Simulation summary

compound & system & method & remark & forward intrinsic coercive field (maximum-slope estimate from the switching path) [MV/cm] & intrinsic coercive field for backward switching, from the steepest slope of the energy path [MV/cm] \\
\hline
polar orthorhombic (Pca21) HfO2 with Bi on 12.5% of the cation sites and compensating vacancies on 3.12% of the O sites & stress-free, one quasi-random Hf28Bi4O62 cell, uniform polarization reversal with the polar and spacer layers swapping roles & GGA-PBEsol & the same calculation in r2SCAN+rVV10 missed its lab check; real films switch at far lower fields & 11.4 & 4.5 \\